We ran r2SCAN+rVV10 on the reaction CoCp2 → C10H9Co* + H* (by C-H scission; CoCp2 = bis(cyclopentadienyl)cobalt) at a full inhibitor layer of butanethiol (bound by BuSH → C4H9S* + ½ H2; 6.1 per nm²), less one molecule per cell, on bare (0001) face of cobalt (in-plane cell area 1.47 nm²) (remark: an unconfirmed saddle) and found that its reacting C-H distance at the transition state is 1.67 Å, its reacting H-Co distance at the transition state is 1.54 Å and its reacting C-Co distance at the transition state is 1.89 Å. We ran r2SCAN+rVV10 on the reaction Ir(acac)3 → C15H20IrO6* + H* (by C-H scission; Ir(acac)3 = tris(acetylacetonato)iridium) at a full inhibitor layer of (dimethylamino)trimethylsilane (bound by SiMe3(NMe2) → SiC5H14N* + ½ H2; 1.9 per nm²), less one molecule per cell, on bare (0001) face of ruthenium (in-plane cell area 1.57 nm²) and found that its reacting C-H distance at the transition state is 1.43 Å, its reacting H-Ru distance at the transition state is 1.72 Å and its reacting C-Ru distance at the transition state is 2.26 Å. We ran r2SCAN+rVV10 on the reaction Ru(EtCp)2 → C14H17Ru* + H* (by C-H scission; Ru(EtCp)2 = bis(ethylcyclopentadienyl)ruthenium) at a full inhibitor layer of (dimethylamino)trimethylsilane (bound by SiMe3(NMe2) → SiC5H14N* + ½ H2; 1.9 per nm²) on bare (111) face of iridium (in-plane cell area 1.59 nm²) and found that its reacting C-H distance at the transition state is 1.55 Å, its reacting H-Ir distance at the transition state is 1.59 Å and its reacting C-Ir distance at the transition state is 2.27 Å. We ran r2SCAN+rVV10 on the reaction Hf(NMe2)4 → C8H23HfN4* + H* (by C-H scission; Hf(NMe2)4 = tetrakis(dimethylamido)hafnium) at a full inhibitor layer of butanethiol (bound by BuSH → C4H9S* + ½ H2; 5.9 per nm²), less one molecule per cell, on bare (100) face of copper (in-plane cell area 1.01 nm²) (remark: the reference layer relaxed to a lower form) and found that its reacting C-H distance at the transition state is 2.27 Å, its reacting H-Cu distance at the transition state is 1.61 Å and its reacting C-Cu distance at the transition state is 3.73 Å. We ran r2SCAN+rVV10 on the reaction HfCp(OMe)3 → C8H13HfO3* + H* (by C-H scission; HfCp(OMe)3 = (cyclopentadienyl)trimethoxohafnium) at a full inhibitor layer of aniline (bound by aniline → C6H6N* + ½ H2; 2.7 per nm²) on bare (110) face of tungsten (in-plane cell area 1.48 nm²) and found that its reacting C-H distance at the transition state is 1.39 Å, its reacting H-W distance at the transition state is 2.06 Å and its reacting C-W distance at the transition state is 2.61 Å. We ran r2SCAN+rVV10 on the reaction LaCp3 → C15H14La* + H* (by C-H scission, on the surface's metal atoms; LaCp3 = tris(cyclopentadienyl)lanthanum) at a full inhibitor layer of aniline (bound by aniline → C6H6N* + ½ H2; 4.5 per nm²), less one molecule per cell, on clean TiN (100) facet (in-plane cell area 1.78 nm²) and found that its reacting C-H distance at the transition state is 1.43 Å, its reacting H-Ti distance at the transition state is 2.59 Å and its reacting C-Ti distance at the transition state is 2.22 Å.